DFT results

| compound | space group | system | functional | remark | result |
|---|---|---|---|---|---|
| SrNi<sub>4</sub>Sn<sub>2</sub> | - | (101) film, ~8 Å thick, outermost Ni replaced by Pd | HISS | - | work function 3.71 eV |
| Ag<sub>2</sub>BiSbSe<sub>4</sub> | Imma, No. 74 | - | PET-MAD-S 1.6 (machine-learned potential) | - | bulk modulus 59 GPa |
| Mg<sub>4</sub>GaSn<sub>5</sub> | P4/mmm, No. 123 | (101) slab, 9.9 Å thick film | DFT-PBEsol | doubtful | density of states within about 0.2 eV of the Fermi level 0.489 states/eV per atom |
| Cs<sub>2</sub>BaI<sub>4</sub> | C2/m, No. 12 | neutral Vac<sub>Ba</sub>, vs. pure elements, 28 atoms/cell | DFT (r2SCAN) | - | formation energy 7.32 eV |
| In<sub>6</sub>Al<sub>3</sub>GaP<sub>10</sub> | C2, No. 5 | - | RS-DDH | - | calculated band gap 1.92 eV |
| SrNi<sub>3</sub>Al<sub>2</sub> | P6/mmm, No. 191 | Zn<sub>Al</sub>, 1 in every 12 substituted | r2SCAN+SOC | - | density of states within about 0.4 eV of the Fermi level 0.425 states/eV per atom |
| Heusler FeCo2Ge | Fm-3m | Sn substituting for Ge, 1 in 8 | PBEsol+DMFT | - | largest lasting moment of a d shell in the paramagnet 2.577 μB; largest instantaneous moment of a d shell 2.763 μB |
| Ti<sub>2</sub>NbPd<sub>8</sub> | C2/m, No. 12 | (100) slab, 13.2 Å thick film | WC | - | density of states within about 0.2 eV of the Fermi level 0.695 states/eV per atom |
| ScTiO | P4/nmm | - | DFT (r2SCAN) | - | lattice constant a 3.159 Å; lattice constant c 7.970 Å |
| NbCrNi<sub>14</sub> | P4/mmm, No. 123 | - | DFT (r2SCAN) | - | density of states within about 0.4 eV of the Fermi level 1.100 states/eV per atom; spin polarisation near the Fermi level -41.19 %; largest spin moment on one atom 2.466 μB |
| Co<sub>4</sub>Ni<sub>5</sub>Cu | Cm, No. 8 | - | DFT-PBEsol | - | volume 10.5 Å³ per atom |
| TaMoN | P4/nmm | Mn substituting for Ta, 1 in 8 | WC | doubtful: it includes the strain energy of another functional's geometry | substitution energy 2.11 eV |
| Y<sub>2</sub>MnSe<sub>3</sub>S | R-3m, No. 166 | - | DFT-PBEsol | - | density 4.633 g/cm³; mean distance to the nearest neighbour 2.549 Å; lattice constant a 7.991 Å; lattice constant c 19.51 Å; mean distance from S to its 4 nearest neighbours 2.644 Å; mean distance from Se to its 4 nearest neighbours 2.749 Å |
| Sr<sub>2</sub>Pt<sub>3</sub>ZnGe<sub>4</sub> | P-4m2, No. 115 | - | r2SCAN+rVV10+SOC | - | density of states within about 0.4 eV of the Fermi level 0.398 states/eV per atom |
| ordered HfS<sub>0.5</sub>Se<sub>1.5</sub> | P3m1, No. 156 | neutral Vac<sub>S</sub>, vs. pure elements, 24 atoms/cell | rev-vdW-DF2 | - | formation energy 4.38 eV |
| TaRu3B | Pm-3m | neutral Ru-on-B antisite, 40-atom cell, from the pure elements | DFT (r2SCAN) | - | formation energy 7.09 eV |
| LaRh<sub>2</sub>P<sub>2</sub> | P3<sub>2</sub>21, No. 154 | neutral P<sub>i</sub>, cell size N<sub>atoms</sub> = 30 | HISS | - | density of states within about 0.4 eV of the Fermi level 0.320 states/eV per atom |
| Sb<sub>2</sub>S<sub>2</sub>Te | R-3m, No. 166 | sheet, 1 layer thick | rev-vdW-DF2 | - | electron affinity 5.03 eV |
| CdHg<sub>2</sub>Se<sub>2</sub>Te | Cmc2<sub>1</sub>, No. 36 | (100) slab, 19.8 Å thick film | HISS | - | electron affinity 4.64 eV |
| Mo<sub>2</sub>Cr | P-3m1, No. 164 | (0001) slab, 7.9 Å thick film | DFT (r2SCAN) | - | surface energy 3.15 J/m² |
| Sr2Ca2SiGe | Imma | - | hybrid DFT (HSE06) | - | calculated band gap 0.88 eV |
| MgWRh<sub>2</sub> | P4/mmm, No. 123 | (110) slab, 10.1 Å thick film | DFT (LDA) | - | density of states within about 0.2 eV of the Fermi level 0.597 states/eV per atom |
| V2SnO6 | P-31m | neutral V vacancy, 27-atom cell | DFT-PBEsol | - | density of states within about 0.4 eV of the Fermi level 0.359 states/eV per atom; net spin moment of the cell 0.005 μB; largest spin moment on one atom 0.002 μB |
| LuPb2 | I4/mmm | (100) surface, 5.8 Å film | MS0 | doubtful: it includes the strain energy of another functional's geometry | surface energy 0.77 J/m² |